1. NaCl-type ScAs, under biaxial strain of -1% in the (001) plane: DFT (PBE) ρ 4.898 g/cm3, mean nearest-neighbour distance 2.717 Å, minimum distance from As to its nearest neighbors 2.717 Å, d_max from As to its first coordination shell 2.754 Å, strain perpendicular to the (001) plane 0.344 %
2. rock-salt GeS in Fm-3m: DFT (r2SCAN) ρ 4.465 g/cm3, mean nearest-neighbour distance 2.690 Å, a 5.380 Å, average of the 6 shortest interatomic distances from the S site 2.690 Å; vs lab value: GeS (amorphous): density 3.31 g/cm³
3. ordered Ga0.5Sc0.5N in P4/mmm: DFT (PBE) ρ 5.497 g/cm3, mean nearest-neighbour distance 2.203 Å, a 3.116 Å, c-axis length 4.440 Å, average of the 6 shortest interatomic distances from the Sc site 2.209 Å
4. HfZr3O8 in Pm-3m: DFT (PBEsol) ρ 7.471 g/cm3, mean nearest-neighbour distance 2.186 Å, a 5.052 Å, average of the 8 shortest interatomic distances from the Hf site 2.185 Å
5. Ti2Ni in Fd-3m, +2.4% uniaxial strain along [001]: DFT (PBEsol) ρ 5.901 g/cm3, mean nearest-neighbour distance 2.504 Å, minimum distance from Ti to its nearest neighbors 2.441 Å, d_max from Ti to its first coordination shell 3.022 Å, avg. transverse strain εT -0.916 %
6. TiCo2MnO6 in R3: DFT (PBEsol) ρ 5.544 g/cm3, mean nearest-neighbour distance 1.888 Å, a 4.885 Å, c-axis length 13.77 Å, average of the 6 shortest interatomic distances from the Co site 2.030 Å
7. NbCuKN2 in P-4m2: DFT (PBEsol) ρ 4.431 g/cm3, mean nearest-neighbour distance 2.215 Å, a 3.669 Å, c-axis length 6.225 Å, average of the 4 shortest interatomic distances from the Nb site 2.056 Å
8. VNa2O3 in Cmc21: DFT (r2SCAN) ρ 2.930 g/cm3, mean nearest-neighbour distance 1.949 Å, a 10.96 Å, b-axis length 6.295 Å, c-axis length 4.763 Å, average of the 4 shortest interatomic distances from the V site 1.808 Å
9. ordered Ga0.5Al0.5Sb in P-4m2: DFT (PBE) ρ 4.687 g/cm3, mean nearest-neighbour distance 2.695 Å, a 4.404 Å, c-axis length 6.215 Å, average of the 4 shortest interatomic distances from the Sb site 2.695 Å
10. CaMg2PBi in P3m1: DFT (PBEsol) ρ 4.347 g/cm3, mean nearest-neighbour distance 2.755 Å, a 4.471 Å, c-axis length 7.251 Å, average of the 7 shortest interatomic distances from the P site 2.836 Å
11. ZnGeN2 in R3m: PBE+D3(BJ) ρ 5.896 g/cm3, mean nearest-neighbour distance 1.880 Å, a 3.197 Å, c-axis length 15.84 Å, average distance from the Ge site to the atoms in its nearest-neighbour shell 1.785 Å
12. CdFeO2 in P4/mmm: DFT (PBEsol) ρ 7.182 g/cm3, mean nearest-neighbour distance 2.243 Å, a 3.172 Å, c-axis length 4.601 Å, average of the 6 shortest interatomic distances from the Fe site 2.262 Å
13. MnNiSrAs2 in I-4m2: DFT (r2SCAN) ρ 5.880 g/cm3, mean nearest-neighbour distance 2.604 Å, a 4.022 Å, c-axis length 12.26 Å, average of the 4 shortest interatomic distances from the Ni site 2.425 Å
14. AlRhCu in Pmmm: DFT (PBEsol) ρ 6.815 g/cm3, mean nearest-neighbour distance 2.473 Å, a 2.822 Å, b-axis length 4.012 Å, c-axis length 4.162 Å, average of the 10 shortest interatomic distances from the Cu site 2.727 Å
15. Sc4Te3 in R-3m: PBE+D3(BJ) ρ 5.350 g/cm3, mean nearest-neighbour distance 2.880 Å, a 3.921 Å, c-axis length 39.34 Å, average distance from the Sc site to the atoms in its nearest-neighbour shell 2.888 Å
16. AlFeNSb in P3m1: DFT (PBE) ρ 5.664 g/cm3, mean nearest-neighbour distance 2.059 Å, a 3.074 Å, c-axis length 7.832 Å, average of the 4 shortest interatomic distances from the Sb site 2.953 Å
17. SrMg4Zr in P-6m2: DFT (LDA) ρ 3.076 g/cm3, mean nearest-neighbour distance 2.993 Å, a 5.962 Å, c-axis length 9.682 Å, average distance from the Zr site to the atoms in its nearest-neighbour shell 2.826 Å
18. MoC2 in P6222: DFT (PBEsol) ρ 7.772 g/cm3, mean nearest-neighbour distance 2.124 Å, a 4.049 Å, c-axis length 5.416 Å, average of the 10 shortest interatomic distances from the C site 2.260 Å
19. AlLiI4 in I41md: PBE+D3(BJ) ρ 4.122 g/cm3, mean nearest-neighbour distance 2.564 Å, a 8.344 Å, c-axis length 25.06 Å
20. Al2AsSb in Pmm2: DFT (r2SCAN) ρ 3.996 g/cm3, mean nearest-neighbour distance 2.546 Å, a 4.195 Å, b-axis length 4.195 Å, c-axis length 17.75 Å, average of the 4 shortest interatomic distances from the Al site 2.569 Å
21. ordered Ga0.75Al0.25P in P-4m2: DFT (PBEsol) ρ 3.700 g/cm3, mean nearest-neighbour distance 2.358 Å, a 3.853 Å, c-axis length 10.88 Å, average of the 4 shortest interatomic distances from the P site 2.358 Å
22. Hg3SSe2 in Imm2: DFT (PBEsol) ρ 7.881 g/cm3, mean nearest-neighbour distance 2.587 Å, a 4.284 Å, b-axis length 12.87 Å, c-axis length 6.054 Å, average of the 4 shortest interatomic distances from the Hg site 2.625 Å
23. AuLi3SrSb2 in R3m: DFT (PBEsol) ρ 6.001 g/cm3, mean nearest-neighbour distance 2.789 Å, a 4.623 Å, c-axis length 24.62 Å, average distance from the Li site to the atoms in its nearest-neighbour shell 2.926 Å
24. Ge3SO6 in P21/m: rev-vdW-DF2 ρ 4.101 g/cm3, mean nearest-neighbour distance 1.724 Å, a 6.675 Å, b-axis length 5.478 Å, c-axis length 8.009 Å, lattice parameter β (conventional cell) 106.9 degrees